Calculated properties

| compound | space group | theory | result |
|---|---|---|---|
| HgSnAs2 | I-42d | r2SCAN+rVV10 | occupied As 4s band centre relative to E_F -11.12 eV; 4p-projected electron count per As site in the occupied bands 3.9; occupied As 4p band centre relative to E_F -3.07 eV |
| La2CoNi3P4 | P-4m2 | r²SCAN | occupied Ni 3d band centre relative to E_F -2.48 eV; 3p-projected electron count per P site in the occupied bands 3.7; occupied P 3p band centre relative to E_F -4.30 eV |
| NaTlTe2 | P-6m2 | r2SCAN+rVV10 | occupied Te 5p band centre relative to E_F -2.36 eV |
| CsEuZnSe3 | Cmcm | r2SCAN+rVV10 | occupied Zn 3d band centre relative to E_F -6.40 eV; 4p-projected electron count per Se site in the occupied bands 4.8; occupied Se 4p band centre relative to E_F -1.69 eV |
| Sn5Te7 | P-3m1 | r2SCAN+rVV10 | occupied Te 5p band centre relative to E_F -2.76 eV |
| Ba3Ga2As4 | C2/m | r2SCAN+rVV10 | occupied As 4s band centre relative to E_F -10.16 eV; 4p-projected electron count per As site in the occupied bands 4.3; occupied As 4p band centre relative to E_F -2.09 eV |
| Tl3Pu2SnTe6 | C2/m | r2SCAN+rVV10 | occupied Te 5p band centre relative to E_F -2.02 eV |
| Hg4InBr | P-1 | r²SCAN | occupied Br 4p band centre relative to E_F -3.57 eV |
| La4Cu3Bi8 | P-4m2 | r2SCAN+rVV10 | occupied Bi 6s band centre relative to E_F -10.82 eV; 6p-projected electron count per Bi site in the occupied bands 3.4; occupied Bi 6p band centre relative to E_F -2.42 eV |
| CeSb | Fm-3m | r2SCAN+rVV10 | occupied Sb 5p band centre relative to E_F -1.75 eV |
| La8As4PS3 | R-3m | r2SCAN+rVV10 | occupied As 4p band centre relative to E_F -2.43 eV; 3p-projected electron count per P site in the occupied bands 3.8; occupied P 3p band centre relative to E_F -2.57 eV; 3p-projected electron count per S site in the occupied bands 4.6; occupied S 3p band centre relative to E_F -4.38 eV |
| Tl2Mn2TiTe6 | C2/m | r2SCAN+rVV10 | occupied Ti 3d band centre relative to E_F -2.22 eV; 5s-projected electron count per Te site in the occupied bands 1.8; occupied Te 5s band centre relative to E_F -11.17 eV; 5p-projected electron count per Te site in the occupied bands 4.5; occupied Te 5p band centre relative to E_F -2.67 eV |
| Y3CBi | P4/mbm | r²SCAN | occupied Bi 6p band centre relative to E_F -3.54 eV |
| AgBi2SnS5 | Cmc2_1 | r2SCAN+rVV10 | occupied Sn 5s band centre relative to E_F -6.82 eV; 5p-projected electron count per Sn site in the occupied bands 1.9; 3p-projected electron count per S site in the occupied bands 4.7; occupied S 3p band centre relative to E_F -3.32 eV |
| Y6PtAs2Se3 | C2/m | r²SCAN | occupied As 4p band centre relative to E_F -3.10 eV; 4p-projected electron count per Se site in the occupied bands 4.7; occupied Se 4p band centre relative to E_F -4.59 eV |
| Ba2AlBiSb | Pmmn | r2SCAN+rVV10 | occupied Bi 6p band centre relative to E_F -2.44 eV; 5s-projected electron count per Sb site in the occupied bands 1.7; occupied Sb 5s band centre relative to E_F -9.15 eV; 5p-projected electron count per Sb site in the occupied bands 4.5; occupied Sb 5p band centre relative to E_F -2.06 eV |
| Sr2Sn2As2P | C2/m | r2SCAN+rVV10 | occupied As 4p band centre relative to E_F -2.71 eV; 3p-projected electron count per P site in the occupied bands 4.4; occupied P 3p band centre relative to E_F -2.44 eV |
| Hf4AuC2As | P-6m2 | r²SCAN | occupied As 4s band centre relative to E_F -11.34 eV; 4p-projected electron count per As site in the occupied bands 3.7; occupied As 4p band centre relative to E_F -3.30 eV |
| Tl3BiTe | P21/m | r2SCAN+rVV10 | occupied Bi 6p band centre relative to E_F -2.71 eV; 5s-projected electron count per Te site in the occupied bands 1.7; occupied Te 5s band centre relative to E_F -11.37 eV; 5p-projected electron count per Te site in the occupied bands 4.3; occupied Te 5p band centre relative to E_F -2.72 eV |
| Cu2GaTeSe2 | Cc | r²SCAN | occupied Te 5s band centre relative to E_F -11.44 eV; 5p-projected electron count per Te site in the occupied bands 4.5; occupied Te 5p band centre relative to E_F -2.89 eV; 4p-projected electron count per Se site in the occupied bands 4.6; occupied Se 4p band centre relative to E_F -3.51 eV |
| Fe4InSb12 | Im-3 | r²SCAN | occupied Sb 5s band centre relative to E_F -9.31 eV; 5p-projected electron count per Sb site in the occupied bands 3.3; occupied Sb 5p band centre relative to E_F -3.13 eV |
| SrAg2InS4 | I-42m | r²SCAN | occupied S 3p band centre relative to E_F -2.90 eV |
| EuPd3S4 | Pm-3n | r²SCAN | occupied S 3p band centre relative to E_F -4.00 eV |
| La4BiSbS2 | P2/m | r2SCAN+rVV10 | occupied S 3p band centre relative to E_F -4.47 eV |
| Pa6C5H | C2/m | r²SCAN | occupied H 1s band centre relative to E_F -5.72 eV |
| Ag3Sn4Se8 | C2/m | r2SCAN+rVV10 | occupied Se 4p band centre relative to E_F -3.27 eV |
| LaMnNiP2 | I-4m2 | r²SCAN | occupied Ni 3d band centre relative to E_F -2.14 eV; 3p-projected electron count per P site in the occupied bands 3.9; occupied P 3p band centre relative to E_F -4.04 eV |
| Y4ZrAs5 | I4/m | r²SCAN | occupied As 4p band centre relative to E_F -3.03 eV |
| Ba2AuHfTe5 | Cmc2_1 | r2SCAN+rVV10 | occupied Te 5s band centre relative to E_F -10.78 eV; 5p-projected electron count per Te site in the occupied bands 4.8; occupied Te 5p band centre relative to E_F -2.27 eV |
| PuFe2GeC | Cmcm | r²SCAN | occupied Ge 4s band centre relative to E_F -9.49 eV; 4p-projected electron count per Ge site in the occupied bands 3.0; occupied Ge 4p band centre relative to E_F -3.61 eV; 2p-projected electron count per C site in the occupied bands 3.1; occupied C 2p band centre relative to E_F -3.36 eV |
| Yb4Ru7Sb6 | Im-3m | r²SCAN | occupied Sb 5s band centre relative to E_F -10.15 eV; 5p-projected electron count per Sb site in the occupied bands 3.3; occupied Sb 5p band centre relative to E_F -3.66 eV |
| K2CaInSb2 | Ibam | r2SCAN+rVV10 | occupied Sb 5s band centre relative to E_F -9.40 eV; 5p-projected electron count per Sb site in the occupied bands 4.3; occupied Sb 5p band centre relative to E_F -2.39 eV |